Simulation summary

Mg₂BeP₂ (P3m1) / r2SCAN (remark: doubtful: two programs disagree under PBEsol) / avg. NN distance at the Be site (7 neighbors): 2.667 Å